DFT results

Q: What does PBEsol give for LaYIn2S6 (No. 31) (remark: doubtful: the cell and its end members may not have kept one structure)?
A: The excess enthalpy over a mechanical mixture of Pnma YInS3 and Pnma LaInS3 is 1.449 meV atom⁻¹.